Simulation summary

crystal & space group & system & theory & HSE06 exfoliation energy per unit area with many-body dispersion (MBD-FI) [meV/Å^2] \\
\hline
orthorhombic TaSeCl$_3$ & No. 64 & scheme: MBD-FI, parts: layers & HSE06+MBD-FI (on r²SCAN+rVV10's structures) & 11.2 \\